{"compound": "Zn2SSe", "space_group": "Cm", "system": "Cm order with 61% unlike pairs", "method": "Stillinger-Weber (force field)", "total energy with respect to the Cm configuration with 44% unlike-atom pairs [meV per atom]": -1.916}